DFT (r2SCAN) gives a Ga atom (bonded to 4 O; 3.88 Å from the defect) at an O vacancy holding one H (charge +1; as H on metal; the missing O was bonded to 2 Ga and 1 Zn; nearest metals Ga at 1.8 Å, Zn at 2.0 Å, Ga at 2.8 Å, Zn at 3.2 Å and In at 3.3 Å) in amorphous InGaZnO4 (remark: such values missed their lab check; a learned potential made the glass) a C_Q (e²qQ/h) of ⁷¹Ga of -12.4 MHz and a ηQ of 0.49.